crystal, space group, theory, C11 [GPa], C12 [GPa], C44 [GPa]
V6RuGa, Pm-3, DFT (r2SCAN), 372, 132, 75.8